Compound	Symmetry	Case	Theory	Surface energy [J m⁻²]
trigonal SrAg2Te2(11-20)	P-3m1	11.6 Å film	PBEsol	0.40